Y<sub>2</sub>O<sub>3</sub> (amorphous), one H2 molecule, most favorable site in one cell, center to nearest glass atom 2.44 Å before insertion, shortest contact after insertion 2.10 Å for H–O, no thermal motion | r2SCAN+rVV10 (remark: a learned potential made the glass; for the intact gas, which may also react with the glass) | highest harmonic frequency of the guest (host atoms fixed): 3950 cm-1 | 2nd largest harmonic wavenumber of the guest species with the host immobilized: 930 cm-1 | 3rd highest harmonic vibrational wavenumber of the guest in the rigid glass: 660 cm-1 | 4th highest harmonic vibrational wavenumber of the guest in the rigid glass: 470 cm-1 | 5th highest harmonic vibrational wavenumber of the guest in the rigid glass: 390 cm-1 | 6th highest harmonic vibrational wavenumber of the guest in the rigid glass: 230 cm-1